DFT results

An ordered monolayer of the phosphonic acid C4H11O3P (R-PO(OH)2 → RPO3H* + ½ H2, R = butyl) on clean Cu(100) (3.94 molecules per nm², 1 per cell) was studied in rev-vdW-DF2 (remark: this kind of calculation missed its lab check; such changes were mostly too negative), where its change in work function on coating equals -1.32 eV.